[r²SCAN+U+rVV10] NaMnBr4 (C2/c): atomic volume = 28 Å^3/atom
[r²SCAN+rVV10] C12H18MoS6 (P-1): m_e* (13° from [10−1]) = 3.9 m₀, electron effective mass m_e* (21° off the b-axis) = 4.5 m₀, m_e* (33° from [1−11]) = 10 m₀